Computed values

According to PBEsol ΔSCF on r2SCAN+rVV10 geometries, a C atom (in C2H6N; bonded to 3 H and N; one of 2 alike) of the adsorbed product of the step Ti(NMe2)4 → Ti(NMe2)3* + NMe2* on 0.5 ML O(3-fold hollow)/W(110)-(2×1) (surface coverage 0.88 nm⁻²) (remark: not checked against measurements; the product may have lower forms) has a core-level C 1s binding-energy shift (relative to C bonded to 3 H and N in gaseous Ti(NMe2)4, a mean over 8 such atoms, after adding the adsorbate-free surface's work function) of -0.42 eV.
At the RPBE ΔSCF on r2SCAN+rVV10 geometries level, a C atom (bonded to 3 H and N; one of 8 alike) of intact adsorbed Zr(NMe2)4 on (2×2) phase of fcc-site O on Ir(111) at 1/4 ML coverage (surface coverage 0.98 nm⁻²) (remark: not checked against measurements) shows a core-level C 1s binding-energy shift (relative to C bonded to 3 H and N in gaseous Zr(NMe2)4, a mean over 8 such atoms, after adding the adsorbate-free surface's work function) of -0.90 eV.
At the PBEsol ΔSCF on r2SCAN+rVV10 geometries level, a C atom (in C4F5; bonded to 2 C and F) of reacted hexafluorobutadiene (split into C4F5 (on Hf and O) and F (on Hf)) on fluorinated m-HfO2(001) with 7.6 bridging F/nm² (surface coverage 0.95 nm⁻²) (remark: not checked against measurements; one of several forms of this termination; the surface is metastable, as it has a lower form; other products may be lower) shows a core-level C 1s binding-energy shift (relative to C bonded to 2 C and F in gaseous C4F6) of -0.91 eV.
According to RPBE ΔSCF on r2SCAN+rVV10 geometries, a C atom (bonded to 3 H and Ga; one of 2 alike) of intact adsorbed GaMe3 on clean Co(0001) surface (surface coverage 1.19 nm⁻²) (remark: not checked against measurements; at best metastable, as a reacted form is lower) has a core-level C 1s binding-energy shift (relative to C bonded to 3 H and Ga in gaseous GaMe3, after adding the adsorbate-free surface's work function) of -1.83 eV.
According to r2SCAN ΔSCF on r2SCAN+rVV10 geometries, a C atom (in C5H13InNO; bonded to 3 H and N; one of 2 alike) of the adsorbed product of the step O-InMe(dmp)* + H2O → O-In(OH)(dmp)* + CH4 (earlier: InMe2(dmp) binds at O-H and loses Me as CH4; dmp = 3-dimethylaminopropyl) on hydroxylated wurtzite ZnO(0001) (5.6 bridging OH/nm²) (surface coverage 0.92 nm⁻²) (remark: not checked against measurements; the slab has an unscreened polarization field; the product may have lower forms) has a core-level C 1s binding-energy shift (relative to C bonded to 3 H and N in gaseous InMe2(dmp)) of -2.35 eV, an initial-state part of the C 1s shift (relative to C bonded to 3 H and N in gaseous InMe2(dmp)) of -1.25 eV and a final-state (screening) part of the C 1s shift (relative to C bonded to 3 H and N in gaseous InMe2(dmp)) of -1.10 eV.
At the PBEsol ΔSCF on r2SCAN+rVV10 geometries level, a C atom (in C8H8O2Ru; bonded to H, 2 C and Ru; C-C 1.41 to 1.45 Å, C-Ru 2.19 Å; one of 2 alike) of the adsorbed product of the step Ru(chd)(CO)3 → Ru(chd)(CO)2* + CO (chd = 1,3-cyclohexadiene) on hydroxylated α-Al2O3(0001) surface with 15.3 bridging OH groups per nm² (surface coverage 0.73 nm⁻²) (remark: not checked against measurements; the product may have lower forms) shows a core-level C 1s binding-energy shift (relative to C bonded to H, 2 C and Ru in gaseous Ru(chd)(CO)3, C-C 1.43 to 1.51 Å, C-Ru 2.22 Å) of -0.93 eV.
At the HSE06 ΔSCF on r2SCAN geometries level, a carbon antisite on the silicon site neighboring boron substituting for silicon in 4H-carborundum (4H polytype, charge +1, on the Si site with 4 C at 1.88 to 1.89 Å, atom: C with 4 C at 1.50 to 1.86 Å, part of the defect) (remark: such values missed their lab check) shows a core-level C 1s binding-energy shift (relative to the mean over C's sites in the perfect crystal) of 4.17 eV.
At the HSE06 ΔSCF on r2SCAN+rVV10 geometries level, a C atom (in C3H6O; bonded to O and 2 C, and to O of the surface) of reacted acetone (turned into C3H7O2 (with OH from the slab, on Ti)) on hydroxylated anatase TiO2(001), with 4.7 terminal OH per nm² (coverage 0.78 per nm²) (remark: not checked against measurements; the real surface's full reconstruction is left out; other products may be lower) shows a core-level C 1s binding-energy shift (relative to C bonded to O and 2 C in gaseous acetone) of -0.23 eV.
At the PBEsol ΔSCF on r2SCAN+rVV10 geometries level, a C atom (in C6H14NSi; bonded to 2 H and C, and to Si of the surface; C-C 1.58 Å, C-surface Si 1.88 Å) of reacted SiH3(NiPr2) (split into C6H14NSi (on N and Si), H (on Si) and 2 × H (on N)) on bare β-Si3N4(0001) (coverage 0.67 per nm²) (remark: not checked against measurements; the surface is metastable, as it has a lower form; other products may be lower) shows a core-level C 1s binding-energy shift (relative to C bonded to 3 H and C in gaseous SiH3(NiPr2)) of -0.53 eV.
At the CCSD(T) with a fixed core hole on r2SCAN+rVV10 geometries level, a C atom (bonded to 2 H, N and C) of gaseous ethyldimethylamine (NEtMe2) (isolated molecule) shows a core-level C 1s binding-energy shift (relative to C bonded to 4 H in gaseous CH4) of 0.38 eV.
According to r2SCAN ΔSCF on r2SCAN+rVV10 geometries, a C atom (in C2H6ClSi; bonded to 3 H and Si; one of 2 alike) of reacted SiMe2Cl2 (split into C2H6ClSi (on Ti) and Cl (on Ti)) on clean (100)-oriented TiN surface (surface coverage 0.86 nm⁻²) (remark: not checked against measurements; other products may be lower; the hole is probably overscreened in this small cell) has a core-level C 1s binding-energy shift (relative to C bonded to 3 H and Si in gaseous SiMe2Cl2, after adding the adsorbate-free surface's work function) of -3.45 eV and a final-state (screening) part of the C 1s shift (relative to C bonded to 3 H and Si in gaseous SiMe2Cl2, after adding the adsorbate-free surface's work function) of -1.79 eV.
At the r2SCAN ΔSCF on r2SCAN+rVV10 geometries level, a C atom (bonded to 3 F and C; C-F 1.33 to 1.35 Å, C-C 1.53 Å) of intact adsorbed hexafluoroacetylacetone (enol) on bare Pt(111) (coverage 0.94 per nm²) (remark: not checked against measurements) shows a core-level C 1s binding-energy shift (relative to C bonded to 3 F and C in gaseous Hhfac, 1.32, 1.34, 1.35 and 1.54 Å from its heavy neighbours, after adding the adsorbate-free surface's work function) of -2.08 eV, an initial-state part of the C 1s shift (relative to C bonded to 3 F and C in gaseous Hhfac, 1.32, 1.34, 1.35 and 1.54 Å from its heavy neighbours, after adding the adsorbate-free surface's work function) of 0.09 eV and a final-state (screening) part of the C 1s shift (relative to C bonded to 3 F and C in gaseous Hhfac, 1.32, 1.34, 1.35 and 1.54 Å from its heavy neighbours, after adding the adsorbate-free surface's work function) of -2.17 eV.
According to PBEsol ΔSCF on r2SCAN+rVV10 geometries, a C atom (in C9H21O3Ti; bonded to H, O and 2 C; one of 3 alike) of the adsorbed product of the step O-H* + Ti(OiPr)4 → O-Ti(OiPr)3* + iPrOH on In2O3(111) (bixbyite, hydroxylated, bridging OH: 3.4 nm⁻²) (surface coverage 0.56 nm⁻²) (remark: not checked against measurements; the product may have lower forms) has a core-level C 1s binding-energy shift (relative to C bonded to H, O and 2 C in gaseous Ti(OiPr)4) of -1.00 eV.
At the PBEsol ΔSCF on r2SCAN+rVV10 geometries level, a C atom (in C2H5; bonded to 2 H and C, and to O of the surface) of reacted AlEt3 (split into C4H10Al (on Cu and O) and C2H5O (with O from the slab, with no bond to the surface)) on clean (111)-oriented Cu2O surface (surface coverage 0.81 nm⁻²) (remark: not checked against measurements; another termination may be more stable; the surface is metastable, as it has a lower form; other products may be lower; less sure, as electrons probably drifted into a level that the hole pulls down) shows a core-level C 1s binding-energy shift (relative to C bonded to 2 H, C and Al in gaseous AlEt3) of 2.22 eV.
At the PBEsol ΔSCF on r2SCAN+rVV10 geometries level, a C atom (bonded to 2 H, C and Si) of intact adsorbed (3-aminopropyl)triethoxysilane on hydroxylated (-111) face of monoclinic-phase ZrO2 bearing 4.5 bridging OH groups per square nanometer (surface coverage 0.75 nm⁻²) (remark: not checked against measurements; a bond of the surface opens) shows a core-level C 1s binding-energy shift (relative to C bonded to 2 H, C and Si in gaseous APTES) of 0.29 eV.
At the PBEsol ΔSCF on r2SCAN+rVV10 geometries level, a C atom (in C8H13Pt; bonded to 3 C and Pt) of the adsorbed product of the step Pt(MeCp)Me3 → Pt(MeCp)Me2* + Me* on clean Rh(111) surface (surface coverage 1.01 nm⁻²) (remark: not checked against measurements; the product may have lower forms; a charge-transfer final state, so the main line may lie higher) shows a core-level C 1s binding-energy shift (relative to C bonded to 3 C and Pt in gaseous Pt(MeCp)Me3, after adding the adsorbate-free surface's work function) of -1.30 eV.
At the r2SCAN ΔSCF on r2SCAN+rVV10 geometries level, a C atom (in C2H6N; bonded to 3 H and N; C-N 1.47 Å) of reacted Ta(NMe2)5 (split into C8H24N4Ta (on Mo and O) and C2H6N (on Mo)) on 0.5 ML O(3-fold hollow)/Mo(110)-(2×1) (surface coverage 0.89 nm⁻²) (remark: not checked against measurements; other products may be lower) shows a core-level C 1s binding-energy shift (relative to C bonded to 3 H and N in gaseous Ta(NMe2)5, after adding the adsorbate-free surface's work function) of -0.36 eV.
At the PBEsol ΔSCF on r2SCAN+rVV10 geometries level, a C atom (bonded to 2 H and 2 C; one of 2 alike) of intact adsorbed Ru(EtCp)2 on bare (100)-oriented germanium surface with asymmetric dimers in a primitive (2×2) pattern (surface coverage 0.78 nm⁻²) (remark: not checked against measurements; partly dissociated, with a bond stretched by over 18%) shows a core-level C 1s binding-energy shift (relative to C bonded to 2 H and 2 C in gaseous Ru(EtCp)2) of -0.45 eV.
According to PBEsol ΔSCF on HSE06 geometries, a C atom (bonded to 3 Si at 1.88 to 1.90 Å and 1 P at 1.89 Å; bonded to the added P; 1.3 Å into the 4H-SiC from the interface at the Si face (0001) of 4H-SiC) at a C dangling bond (backed by three C, a C on a Si site of the top layer) with P in place of the C (charge 0; 0.6 Å into the 4H-SiC from the interface at the Si face (0001) of 4H-SiC) in a stack of SiO2 on the {0001} faces of 4H-SiC (structural model 4) (remark: atoms' shifts narrowly missed their lab check; one small model of the interface) has a core-level C 1s binding-energy shift (relative to the mean line inside the 4H-SiC without the defect) of 0.32 eV, an initial-state part of the C 1s shift (relative to the mean line inside the 4H-SiC without the defect) of 0.28 eV and a final-state (screening) part of the C 1s shift (relative to the mean line inside the 4H-SiC without the defect) of 0.04 eV.
According to r2SCAN ΔSCF on r2SCAN+rVV10 geometries, a C atom (in C7H12HfNO; bonded to H, 2 C and Hf; one of 5 alike) of the adsorbed product of the step O-Hf(C5H5)(NMe2)2* + H2O → O-Hf(C5H5)(NMe2)(OH)* + HNMe2 (earlier: HfCp(NMe2)3 binds at O-H and loses NMe2 as HNMe2) on OH-terminated amorphous Ta2O5 (4.7 OH nm⁻²) (surface coverage 0.79 nm⁻²) (remark: not checked against measurements; one small patch, and a learned potential made the glass; the surface is metastable, as it has a lower form; the product may have lower forms) has a core-level C 1s binding-energy shift (relative to C bonded to H, 2 C and Hf in gaseous HfCp(NMe2)3) of -0.48 eV, an initial-state part of the C 1s shift (relative to C bonded to H, 2 C and Hf in gaseous HfCp(NMe2)3) of 0.39 eV and a final-state (screening) part of the C 1s shift (relative to C bonded to H, 2 C and Hf in gaseous HfCp(NMe2)3) of -0.87 eV.
At the r2SCAN ΔSCF on r2SCAN+rVV10 geometries level, a C atom (bonded to H, 2 C and Zr; one of 5 alike) of intact adsorbed ZrCp(NMe2)3 on clean Al(111) surface (surface coverage 0.91 nm⁻²) (remark: not checked against measurements; partly dissociated, with a bond stretched by over 18%) shows a core-level C 1s binding-energy shift (relative to C bonded to H, 2 C and Zr in gaseous ZrCp(NMe2)3, after adding the adsorbate-free surface's work function) of -0.68 eV, an initial-state part of the C 1s shift (relative to C bonded to H, 2 C and Zr in gaseous ZrCp(NMe2)3, after adding the adsorbate-free surface's work function) of 1.24 eV and a final-state (screening) part of the C 1s shift (relative to C bonded to H, 2 C and Zr in gaseous ZrCp(NMe2)3, after adding the adsorbate-free surface's work function) of -1.92 eV.
According to r2SCAN ΔSCF on r2SCAN+rVV10 geometries, a C atom (in a molecule with no bond to the surface; bonded to 3 H and Si; one of 3 alike) of intact adsorbed trimethyl(pyrrolidino)silane on (0001) surface of ruthenium with every fcc hollow occupied by one hydrogen atom (surface coverage 0.99 nm⁻²) (remark: not checked against measurements; the hole is probably overscreened in this small cell) has a core-level C 1s binding-energy shift (relative to C bonded to 3 H and Si in gaseous SiMe3(NC4H8), after adding the adsorbate-free surface's work function) of -0.82 eV and a final-state (screening) part of the C 1s shift (relative to C bonded to 3 H and Si in gaseous SiMe3(NC4H8), after adding the adsorbate-free surface's work function) of -1.37 eV.
According to HSE06 ΔSCF on r2SCAN+rVV10 geometries, a C atom (in C7H9O2Si; bonded to H and 2 C; one of 5 alike) of the adsorbed product of the step O-SiPh(OMe)2* + H2O → O-SiPh(OH)(OMe)* + MeOH (earlier: SiPh(OMe)3 binds at O-H and loses OMe as MeOH) on OH-terminated amorphous SiO2 (4.1 OH nm⁻²) (surface coverage 0.69 nm⁻²) (remark: not checked against measurements; one small patch, and a learned potential made the glass; the surface is metastable, as it has a lower form; the product may have lower forms) has a core-level C 1s binding-energy shift (relative to C bonded to H and 2 C in gaseous SiPh(OMe)3, a mean over 2 such atoms) of -0.33 eV.
According to RPBE ΔSCF on r2SCAN+rVV10 geometries, a C atom (bonded to 2 C and 2 Co) of intact adsorbed dicobalt hexacarbonyl tert-butylacetylene on bare, unpassivated NiSi(010) (space group No. 62, Pnma setting, b shortest) (surface coverage 0.44 nm⁻²) (remark: not checked against measurements; the thin slab distorts; the surface is metastable, as it has a lower form; partly dissociated, with a bond stretched by over 18%; a bond of the surface opens) has a core-level C 1s binding-energy shift (relative to C bonded to 2 C and 2 Co in gaseous CCTBA, after adding the adsorbate-free surface's work function) of -2.18 eV.
According to r2SCAN ΔSCF on r2SCAN+rVV10 geometries, a C atom (in C8H18N2Ni; bonded to 3 H and C; C-C 1.50 Å) of the adsorbed product of the step Si-H* + Ni(iPr-amd)2 → Si-Ni(iPr-amd)* + HiPr-amd (iPr-amd = N,N'-diisopropylacetamidinato) on dimerized Si(100) (2×1) with a monolayer of H, one on each dimer atom (surface coverage 0.85 nm⁻²) (remark: not checked against measurements; the product may have lower forms) has a core-level C 1s binding-energy shift (relative to C bonded to 4 H in gaseous CH4) of -0.35 eV, an initial-state part of the C 1s shift (relative to C bonded to 4 H in gaseous CH4) of 1.70 eV and a final-state (screening) part of the C 1s shift (relative to C bonded to 4 H in gaseous CH4) of -2.05 eV.
At the r2SCAN ΔSCF on r2SCAN+rVV10 geometries level, a C atom (in C2H6S; bonded to 2 H, C and S) of reacted EtSH (bonded to the surface, from which H2S came loose) on zinc-blende ZnS(110) at one H2S per top Zn, of which 1/3 have split into SH and H (surface coverage 0.82 nm⁻²) (remark: not checked against measurements; the surface is metastable, as it has a lower form; other products may be lower) shows a core-level C 1s binding-energy shift (relative to C bonded to 2 H, C and S in gaseous EtSH) of -1.12 eV, an initial-state part of the C 1s shift (relative to C bonded to 2 H, C and S in gaseous EtSH) of 0.46 eV and a final-state (screening) part of the C 1s shift (relative to C bonded to 2 H, C and S in gaseous EtSH) of -1.58 eV.
At the r2SCAN ΔSCF on r2SCAN+rVV10 geometries level, a C atom (in CH3; bonded to 3 H, and to 3 Cu of the surface; one of 2 alike) of the adsorbed product of the step AlMe* → Al* + Me* (earlier: AlMe3 monomer dissociates at its bond to Me, then the fragment gives Me to the face) on clean Cu(111) surface (surface coverage 1.14 nm⁻²) (remark: not checked against measurements; the product may have lower forms) shows a core-level C 1s binding-energy shift (relative to C bonded to 3 H and Al in gaseous AlMe3, after adding the adsorbate-free surface's work function) of -0.98 eV, an initial-state part of the C 1s shift (relative to C bonded to 3 H and Al in gaseous AlMe3, after adding the adsorbate-free surface's work function) of 2.26 eV and a final-state (screening) part of the C 1s shift (relative to C bonded to 3 H and Al in gaseous AlMe3, after adding the adsorbate-free surface's work function) of -3.24 eV.
At the r2SCAN ΔSCF on r2SCAN+rVV10 geometries level, a C atom (bonded to 3 H and O) of intact adsorbed MeOH on clean (110)-oriented In0.5Ga0.5As surface (surface coverage 0.69 nm⁻²) (remark: not checked against measurements; the alloy is an ordered stand-in; less sure, as electrons probably drifted into a level that the hole pulls down) shows a core-level C 1s binding-energy shift (relative to C bonded to 3 H and O in gaseous MeOH) of -0.85 eV and a final-state (screening) part of the C 1s shift (relative to C bonded to 3 H and O in gaseous MeOH) of -2.04 eV.
At the CCSD(T) with a fixed core hole on r2SCAN+rVV10 geometries level, a C atom (bonded to 3 H and O; one of 2 alike) of gaseous dimethyl ether (Me2O) (molecule in isolation) shows a core-level C 1s binding-energy shift (relative to C bonded to 4 H in gaseous CH4) of 1.42 eV.
At the PBEsol ΔSCF on r2SCAN+rVV10 geometries level, a C atom (in C6H18N3Si; bonded to 3 H and N; 4.7 Å above the adsorbate-free surface's top heavy atom; one of 5 alike) of reacted SiH(NMe2)3 (split into C6H18N3Si (on Pd) and H (on Pd)) on clean Pd(111) surface (surface coverage 0.95 nm⁻²) (remark: not checked against measurements; other products may be lower; the hole is probably overscreened in this small cell; a charge-transfer final state, so the main line may lie higher) shows a core-level C 1s binding-energy shift (relative to C bonded to 3 H and N in gaseous SiH(NMe2)3, after adding the adsorbate-free surface's work function) of 0.29 eV.
At the r2SCAN ΔSCF on r2SCAN+rVV10 geometries level, a C atom (bonded to N and 3 C; one of 2 alike) of intact adsorbed W(NtBu)2(NMe2)2 on bare cubic TaN(100), distorted (coverage 0.65 per nm²) (remark: not checked against measurements; the thin slab distorts; the surface is metastable, as it has a lower form; the slab is probably too thin, so it may be 0.4 eV off; at best metastable, as a reacted form is lower; a bond of the surface opens; the hole is probably overscreened in this small cell; a charge-transfer final state, so the main line may lie higher) shows a core-level C 1s binding-energy shift (relative to C bonded to N and 3 C in gaseous W(NtBu)2(NMe2)2, after adding the adsorbate-free surface's work function) of -0.90 eV and a final-state (screening) part of the C 1s shift (relative to C bonded to N and 3 C in gaseous W(NtBu)2(NMe2)2, after adding the adsorbate-free surface's work function) of -1.35 eV.
At the PBEsol ΔSCF on r2SCAN+rVV10 geometries level, a C atom (bonded to 3 H and C; one of 3 alike) of intact adsorbed GaEt3 on clean (110)-oriented GaAs surface (surface coverage 0.74 nm⁻²) (remark: not checked against measurements; at best metastable, as a reacted form is lower) shows a core-level C 1s binding-energy shift (relative to C bonded to 3 H and C in gaseous GaEt3) of -1.27 eV.